Q: What does a mean-field microkinetic model on rev-vdW-DF2 (worse than guessing on published processes) give for Ir(acac)3-based thermal ALD of iridium on iridium (100) with H2 as the reactant gas (doses: 10 Pa for 2 s then 100 Pa for 10 s, with 5 s purges, acac: acetylacetonate) (remark: this model missed its lab check; the model has no sink for the precursor's carbon, so any that stays limits growth; saturation is unsure, as dense layers rebuild the surface; no growth of Ir; that may be false, as this functional puts deposition too far uphill)?
A: The net growth per cycle (GPC) of Ir at 100 °C is 0.00 atoms/nm².